Simulation summary

Li<sub>3</sub>GdSb<sub>2</sub> (P-3m1) / r²SCAN / magnetic moment: 0.00 μB per atom
Tl<sub>2</sub>Sb<sub>4</sub>O<sub>9</sub> (P3) / HSE / computed least direct gap: 3.28 eV
NV⁻ in 3C-SiC with cap Ge at (+1, +0.5, 0)% strain / VASP (PBE) / zero-field splitting D: 1571 MHz / rhombic splitting E: 44.5 MHz / contact coupling a of ¹³C at C1: 39.0 MHz / dipolar coupling b of ¹³C at C1: 22.9 MHz
LiBiF<sub>6</sub> (lithium hexafluorobismuthate) (R-3) / r2SCAN+rVV10, averaged at 300 K / mean hole mass: 8.89 mₑ